crystal  symmetry  method  remark  result
rhombohedral LaAlO3(10-11)/TiO2(101) (P42/mnm) stack, coincidence cell 2  -  r²SCAN+rVV10 with HSE06 band edges  -  hole barrier from LaAlO3 into TiO2 -0.832 eV; electron barrier from TiO2 into LaAlO3 1.04 eV
HfGe2 on a ZnSe(001) substrate  -  DFT-r2SCAN  -  interface energy E_int -0.0883 J m-2
cubic MgAl2O4(111) on a monoclinic Nb2O5(100) substrate  -  r²SCAN+rVV10  -  work of separation (WoS) 2.70 J m-2; shortest nearest-neighbour distance across the interface 1.89 Å; interfacial dipole energy -3.79 eV
Fm-3m La(100) on F-43m BN(110)  -  r²SCAN+rVV10  this method failed a lab check: work of separation  work of separation (WoS) 1.72 J m-2
cubic ScNiSb(110) on a tetragonal CuGaS2(110) substrate  -  r²SCAN+rVV10  -  work of separation (WoS) 1.38 J m-2; shortest nearest-neighbour distance across the interface 2.25 Å; interfacial dipole energy -1.09 eV
cubic Cs2SnCl6(111)/trigonal SnS2(0001) stack  -  r²SCAN+rVV10 with HSE06 band edges  -  hole barrier from Cs2SnCl6 into SnS2 -0.558 eV; electron barrier from SnS2 into Cs2SnCl6 1.08 eV
cubic Mo3Ga(110) on a tetragonal Ta5Ge3(110) substrate  -  r²SCAN+rVV10  -  work of separation (WoS) 5.29 J m-2; shortest nearest-neighbour distance across the interface 2.52 Å; work function of Mo3Ga minus that of Ta5Ge3 -1.03 eV
P-6m2 MoC(10-11) on P2/c LuTaO4(010)  -  r²SCAN+rVV10 with HSE06 band edges  this method failed a lab check: a barrier's change between two metals on one substrate  Schottky barrier to the conduction band 0.480 eV; Schottky barrier to the valence band 5.23 eV
YCu4Al2  I4/mmm  DFT-r2SCAN  the crystal is unstable  energy liberated by reaction with solid Al 1.10 eV per Al atom
hexagonal Mg(10-10) on a rock-salt MgO(100) substrate  -  r²SCAN+rVV10  this method failed a lab check: work of separation  work of separation (WoS) 0.459 J m-2
RhGe on Ge(111)  -  r²SCAN with HSE06 band edges  -  Schottky barrier to the conduction band 0.725 eV; Schottky barrier to the valence band -0.0724 eV
cubic AcVO3  Pm-3m  DFT-r2SCAN  -  bulk modulus K 193 GPa
cubic MgAl2O4(111)/orthorhombic NiFe2O4(011) [spinel (111)] stack, coincidence cell 3  -  r²SCAN+rVV10 with HSE06 band edges  -  hole barrier from MgAl2O4 into NiFe2O4 -0.918 eV; electron barrier from NiFe2O4 into MgAl2O4 3.84 eV
TiNiSi-type MnCoSi  -  DFT-r2SCAN  -  bulk modulus K 168 GPa
cubic YZn(100) on a cubic ZrN(100) substrate  -  r²SCAN+rVV10  -  work of separation (WoS) 2.04 J m-2; shortest nearest-neighbour distance across the interface 2.08 Å; work function of YZn minus that of ZrN 2.05 eV
pyrite CoS2(100) on a tetragonal TiAl(001) substrate  -  r²SCAN+rVV10  -  work of separation (WoS) 4.23 J m-2; shortest nearest-neighbour distance across the interface 2.33 Å; work function of CoS2 minus that of TiAl 0.211 eV
orthorhombic Zn2SnO4(010) [spinel (110)]/cubic CsPbF3(110) stack  -  r²SCAN+rVV10 with HSE06 band edges  -  hole barrier from Zn2SnO4 into CsPbF3 -1.80 eV; electron barrier from CsPbF3 into Zn2SnO4 -1.75 eV
hexagonal Ti5Si3(10-11) on an orthorhombic Co2Si(101) substrate  -  r²SCAN+rVV10  -  work of separation (WoS) 5.02 J m-2; shortest nearest-neighbour distance across the interface 2.16 Å; work function of Ti5Si3 minus that of Co2Si -1.40 eV
orthorhombic perovskite NaMgF3(101) on a cubic RbBr(100) substrate  -  r²SCAN+rVV10  -  work of separation (WoS) 0.331 J m-2; shortest nearest-neighbour distance across the interface 2.81 Å; interfacial dipole energy 0.190 eV
orthorhombic NaNiSbO4  Imma  DFT-r2SCAN  -  weight gain in the first step of aluminum uptake 7.4 %
monoclinic SrNb2O6(101)/tetragonal MgF2(101) stack  -  r²SCAN+rVV10 with HSE06 band edges  -  hole barrier from SrNb2O6 into MgF2 1.93 eV; electron barrier from MgF2 into SrNb2O6 -3.19 eV
P4/mmm MnIr(112) on Pnma BaCu2S2(100)  -  r²SCAN+rVV10 with HSE06 band edges  this method failed a lab check: a barrier's change between two metals on one substrate  Schottky barrier to the conduction band 1.17 eV; Schottky barrier to the valence band 0.861 eV
MoTe2/MoTeSe bilayer  -  r²SCAN+rVV10 with HSE06 band edges  this method failed a lab check: barrier for holes  hole barrier from MoTeSe into MoTe2 -0.616 eV
orthorhombic LaRh(010) on a cubic ScAuSn(100) substrate  -  r²SCAN+rVV10  this method failed a lab check: work of separation  work of separation (WoS) 1.66 J m-2